{"formula": "low-density amorphous InGaZnO4 (5.53 g/cm³)", "case": "O atom (bonded to 1 In, 2 Ga and 1 Zn at 1.83 to 2.46 Å), defect-free, quenched sample 6", "xc": "r²SCAN", "remark": "such values missed their lab check; a learned potential made the glass", "¹⁷O QCC (C_Q) [MHz]": 4.48, "EFG asymmetry parameter η": 0.27}